[r2SCAN] Al [Fm-3m, #225], vacancy-mediated migration of Ru, on Al's site, paired with a vacancy of Al (remark: this method missed its lab check on differences between solutes): intrinsic diffusion activation energy (equilibrium vacancies) = 2.86 eV, activation energy of diffusion at a fixed vacancy concentration = 2.13 eV